Calculated properties

With r2SCAN meta-GGA, we obtain for CuIrS₄ (space group P2₁/c, monoclinic) a Cu 3d partial density of states at the Fermi level per eV per Cu atom of 0.12, an Ir 5d partial density of states at the Fermi level per eV per Ir atom of 0.26 and a S 3p partial density of states at the Fermi level per eV per S atom of 0.17. Calculations on Ca₂PuZrN₄ (space group P2/m, monoclinic) with r2SCAN meta-GGA yield an average Ca Bader charge of 1.44 e, an average Pu Bader charge of 1.98 e, an average Zr Bader charge of 2.29 e and an average N Bader charge of -1.79 e. With r2SCAN meta-GGA, we obtain for Na₂PdS₂ (space group Immm, orthorhombic) a r²SCAN energy gap without spin-orbit interaction of 0.76 eV. With r2SCAN shifted to the HSE06 gap, we obtain for Ba₂ReF₈ (space group C2/m, monoclinic) a threshold energy for direct absorption of 1 per micrometer of 4.28 eV, a computed absorption onset relative to the band gap of 0.24 eV, a threshold energy for direct absorption of 10 per micrometer of 8.14 eV, a direct-transition absorption coefficient α(589 nm) of 0.00 per μm and a limiting efficiency of a 0.5-micrometre-thick solar cell based on the direct absorption spectrum of 0.0 %. With r2SCAN meta-GGA, we obtain for Am₃Si₆N₁₁ (space group P4bm, tetragonal) an average QTAIM atomic volume of Am of 18.3 Å³, an average QTAIM atomic volume of Si of 3.1 Å³ and an average QTAIM atomic volume of N of 15.6 Å³. With r2SCAN meta-GGA, we obtain for LaTaN₂ (space group R3̄m, rhombohedral) a 2p orbital population per N atom (occupied states) of 4.0 and a normalized first moment of the occupied N 2p projected density of states about EF of -4.79 eV. Calculations on pyrochlore-type PbTcO₃ with r2SCAN meta-GGA yield an ε2 at 3 eV excluding the intraband (Drude) term of 4.9 and an ε2 at 5 eV excluding the intraband (Drude) term of 4.5. Calculations on Ag₂MgTeS₄ (space group Imma, orthorhombic) with HSE06 hybrid DFT yield a computed bandgap of 0.00 eV. With r2SCAN meta-GGA, we obtain for ZnCo₄S₈ (space group F4̄3m, cubic) a R at λ = 450 nm of 43 %, a R at λ = 550 nm of 41 %, a R at λ = 633 nm of 38 % and a R at λ = 650 nm of 38 %. With r2SCAN+U+rVV10, we obtain for CsCu₂MoBr₈ (space group C2/m, monoclinic) a net magnetization of 0.08 μB/atom. With r2SCAN+rVV10, we obtain for Na₃Mn₂Se₄ (space group C2/c, monoclinic) a 3d orbital population per Mn atom (occupied states) of 5.4, an occupied Mn 3d band center relative to the valence band maximum of -2.60 eV, a 4p orbital population per Se atom (occupied states) of 5.0 and an occupied Se 4p band center relative to the valence band maximum of -2.16 eV. Calculations on NaCr₃V₂Se₈ (space group C2/m, monoclinic) with r2SCAN shifted to the HSE06 gap yield a computed absorption onset relative to the band gap of 0.18 eV, a threshold energy for direct absorption of 10 per micrometer of 1.27 eV, a direct-transition absorption coefficient α(589 nm) of 23 per μm and a limiting efficiency of a 0.5-micrometre-thick solar cell based on the direct absorption spectrum of 13.3 %. With r2SCAN meta-GGA, we obtain for Zr₅In₃Ga (space group P6₃/mcm, hexagonal) a 4d orbital population per Zr atom (occupied states) of 3.0, a normalized first moment of the occupied Zr 4d projected density of states about EF of -1.40 eV, a 5s orbital population per In atom (occupied states) of 1.1, a normalized first moment of the occupied In 5s projected density of states about EF of -5.68 eV, a 5p orbital population per In atom (occupied states) of 2.4 and a normalized first moment of the occupied In 5p projected density of states about EF of -1.85 eV. Calculations on LaYCuAg (space group F4̄3m, cubic) with r2SCAN meta-GGA yield a R at λ = 450 nm of 47 %, a R at λ = 550 nm of 34 %, a R at λ = 633 nm of 56 % and a R at λ = 650 nm of 56 %. Calculations on Ba₃In₄Sn₇ (space group C2/m, monoclinic) with r2SCAN meta-GGA yield a volume per atom of 31.2 Å³/atom. With r2SCAN+rVV10, we obtain for Rb₂ZnSnSe₄ (space group I4̄2m, tetragonal) a computed direct band gap of 2.27 eV and a computed E_gap with SO coupling of 2.04 eV.